Simulation summary

At the r²SCAN level, ZrTi3C2 (space group P-3m1) shows a magnetic moment per atom of 0.07 μB/atom.